Simulation summary

ZrTiLi2 [Imma]
functional: PW91
density of states within about 0.4 eV of the Fermi energy: 0.820 states/eV per atom
isotropic shear modulus μ (Hill approximation): 16.89 GPa
E_VRH: 43.25 GPa
highest Γ-point phonon frequency of the simulation cell: 361.4 1/cm
E_mix (ref. ZrLi and TiLi, both P4/nmm): 15.20 meV atom⁻¹
Voigt-Reuss-Hill Poisson ratio ν_VRH: 0.280

Y3ScIn4Al4N12 [P3m1]
functional: r²SCAN
direction-averaged hole mass mh (harmonic mean): 0.726 m0
E_mix (ref. ScInAlN3 and YInAlN3, both P3m1): 6.973 meV atom⁻¹

Hf2ZrNb2S10 [Cm]
functional: r²SCAN+D3(BJ)
density of states within about 0.4 eV of the Fermi energy: 0.299 states/eV per atom

InBi (indium monobismuthide), (100) thin film, about 10 Å thick, with P for the outermost Bi
functional: GGA-PBE
⟨dNN⟩: 2.757 Å
thickness t measured between outermost atomic centres: 7.008 Å
nearest-neighbor distance between a substituted site and the rest of the film: 2.627 Å

calcite-type iron(III) borate, Mg-on-Fe substitution, 1 in 8
functional: GGA-PBEsol
net magnetic moment of the simulation cell (spin only): 4 μB
largest single-site spin moment (m_max): 3.755 μB

Fe2CoPd [Pmma]
functional: GGA-PBEsol
density of states within about 0.4 eV of the Fermi energy: 0.787 states/eV per atom
spin polarisation near the Fermi level: -58.29 %
largest single-site spin moment (m_max): 2.831 μB

SnGe2N4 [Imma]
functional: AM05
calculated largest spacing between adjacent energy levels near the Fermi level: 0.552 eV
calculated E_gap (HOMO-LUMO): 0.552 eV

InGa5Te5Se [Cm], sheet, 2 layers
functional: DFT-LDA
remark: doubtful
E_vac − E_VBM: 5.30 eV